Simulation summary

formula & space group & functional & net moment [μB per atom] \\
\hline
Cr4CoIr3 & I4/mmm & r²SCAN & 0.00 \\
InTi2Br8 & C2/m & r2SCAN+U+rVV10 & 0.00 \\
SrLa2Bi2 & P4/mbm & r2SCAN+rVV10 & 0.00 \\
Mn2CoNi2PtAl2 & P-4m2 & r²SCAN & 1.28 \\
TaMo2Fe9 & R-3m & r²SCAN & 1.76 \\
LiTlPaCl6 & P-31c & r2SCAN+rVV10 & 0.11 \\
ZrCrCo4 & F-43m & r²SCAN & 1.64 \\
KPdCl2F & P4/mmm & r²SCAN & 0.00 \\
La3ZnGa & Cmcm & r²SCAN & 0.23 \\
ordered Zr0.5Ti0.5Co & Fm-3m & r²SCAN & 0.47 \\
Ti2CoPt & P4/mmm & r²SCAN & 0.04 \\
Sc4CoTe & P2_1/m & r²SCAN & 0.00 \\
Cs2TlRuCl6 & Fm-3m & r2SCAN+rVV10 & 0.10 \\
RhPd2Pt5 & Fmmm & r²SCAN & 0.51 \\
K3MnRe2O9 & P-3m1 & r2SCAN+U & 0.27 \\
PbCoBr4 & Cmcm & r2SCAN+U+rVV10 & 0.00 \\
Ba8Pd4Pt & R-3m & r²SCAN & 0.04 \\
FePd6Cu & P4/mmm & r²SCAN & 0.65 \\
V5FeSi2 & P-4m2 & r²SCAN & 0.00 \\
Na3TlPa2Te6 & C2/m & r2SCAN+rVV10 & 0.00 \\
SrCr6Ge6 & Amm2 & r²SCAN & 0.00 \\
Cs2PuO2Br4 & P21/c & r2SCAN+U & 0.22 \\
LaFe12 & I4/mmm & r²SCAN & 2.35 \\
Mg(VO)2(PO4)2 & P2_1/c & r2SCAN+U & 0.00 \\
beta-manganese tetraborate & - & r2SCAN+U & 0.00 \\
O'3-sodium nickel oxide & - & r2SCAN+U & 0.00 \\
scheelite RbRuO4 & - & r²SCAN & 0.00 \\
BiGa2RuO8 & Cmmm & r²SCAN & 0.00 \\
V2Ni3 & Cmcm & r²SCAN & 0.00 \\
olivine cobalt orthosilicate & - & r2SCAN+U & 0.00 \\
URuSb2 & P4/nmm & r²SCAN & 0.00 \\
Sc2ZnIn2 & Amm2 & r²SCAN & 0.14 \\